Simulation summary

rev-vdW-DF2 run on elementary step HCHO* ⟶ HCO* + H* on a Ru(0001) surface precovered with 4-isopropyltoluene at 0.6 nm⁻², 1.59 nm² cell, cymene: p-cymene (remark: this method missed its lab check on clean surfaces' barriers; the clean surface's cell may differ in width) finished: transition-state destabilization relative to the clean surface, both energies referenced to the gas (positive = less stable) = -0.07 eV